With rev-vdW-DF2, we obtain for the band of the wag of AsH2 bonded to Si (one mode per cell) at the reacting site after the step AsH3(g) → AsH2* + H* (at the two atoms of one dimer (bare Si and bare Sn)) on clean 2×1-reconstructed Si(001) surface (cell area 2.4 nm²) (remark: not checked against measurements; the product may have lower forms) an IR band intensity per simulation cell (electric field along the surface normal) of 4.8 km/mol.
With r2SCAN+rVV10, we obtain for the band of the symmetric C-H stretch of CH3 bonded to three Ru (one mode per cell) at the reacting site after the step OMe* → O* + CH3* (earlier: OMe is adsorbed alone) on Ru(0001) with no preadsorbed species (cell area 1.0 nm²) (remark: not checked against measurements; the product may have lower forms) an IR band intensity per simulation cell (electric field along the surface normal) of 0.1 km/mol.
With rev-vdW-DF2, we obtain for the band of the rock of CH3 bonded to N (mixed with the antisymmetric deformation of CH3 bonded to N; the highest in wavenumber of 3 such; 2 modes per cell) at the reacting site after the step O-SiMe3* + ZrCp(NMe2)3 → O-Zr(C5H5)(NMe2)2* + SiMe3(NMe2) (earlier: SiMe3(NMe2) binds at O-H and loses NMe2 as HNMe2) on α-cristobalite SiO2(101) with 4.9 single silanols per nm² (1.6 nm² cell) (remark: not checked against measurements; the product may have lower forms) an IR band intensity per simulation cell (electric field along the surface normal) of 2.9 km/mol.
With PBEsol, we obtain for the band of the bend of OH bonded to two Hf (the 3rd highest in wavenumber of 3 such; 4 modes per cell) on hydroxylated m-HfO$_2$(001) with 7.6 bridging OH/nm² (cell area 1.1 nm²) (remark: not checked against measurements; less sure, as it couples to atoms that were held) an IR band intensity per simulation cell (electric field along the surface normal) of 0.4 km/mol.